Calculated properties

| compound | symmetry | case | theory | remark | surface energy γ [J m-2] |
|---|---|---|---|---|---|
| Ag2 Pd3 Sn1 (001) surface | P2/m | 6.9 Å thick film | DFT-HSE06 | doubtful: it includes the strain energy of another functional's geometry | 0.93 |
| Cu1 F1 S1 Sr1 (100) surface | P4/nmm | 13.6 Å thick film | SG4 | doubtful: it includes the strain energy of another functional's geometry | 0.59 |
| Pd3Au4Cu | C2/m | (010) surface, 8.0 Å film | DFT-PBEsol | - | 1.55 |
| Ba1 Cu2 Hf1 Se4 (001) surface | I222 | 12.7 Å thick film | TM | doubtful: it includes the strain energy of another functional's geometry | 0.33 |
| Bi2 Ga1 In6 (001) surface | C2/m | 7.9 Å thick film | DFT-HSE06 | doubtful: it includes the strain energy of another functional's geometry | 0.29 |
| C5 Hf1 Ta4 (001) surface | I4/m | 8.9 Å thick film | DFT-PBEsol | - | 1.82 |
| Al1 B3 N4 (11-20) surface | R3m | 4.0 Å thick film | BEEF-vdW | doubtful: it includes the strain energy of another functional's geometry | 1.83 |
| C1 Ge1 Si1 (100) surface | I-4m2 | 10.0 Å thick film | DFT-HSE06 | doubtful: it includes the strain energy of another functional's geometry | 1.32 |
| Ag1 Bi1 In1 (001) surface | Immm | 5.9 Å thick film | r2SCAN+SOC | doubtful: it includes the strain energy of another functional's geometry | 0.55 |
| Nb1 Ta3 V1 (010) surface | C2/m | 6.8 Å thick film | DFT-r2SCAN | - | 2.49 |
| Ca1 P1 Zn1 (001) surface | C2/m | 12.5 Å thick film | PET-OMat-S (machine-learned potential) | - | 0.46 |
| Ca1 Sc1 Se2 (100) surface | P4/nmm | 4.0 Å thick film | vdW-DF-cx | doubtful: it includes the strain energy of another functional's geometry | 0.97 |
| Mo3 Nb5 (110) surface | P4/mmm | 6.8 Å thick film | DFT-HSE06 | doubtful: it includes the strain energy of another functional's geometry | 2.76 |
| Ga2 In2 Ir1 Sr1 (001) surface | Pmma | 7.3 Å thick film | DFT-HSE06 | doubtful: it includes the strain energy of another functional's geometry | 0.87 |
| Mn4FePtNi4 | P4mm | (110) surface, 8.2 Å film | DFT-PBEsol | - | 2.09 |
| S3 Zr2 (010) surface | C2/m | 16.1 Å thick film | r2SCAN+SOC | doubtful: it includes the strain energy of another functional's geometry | 0.75 |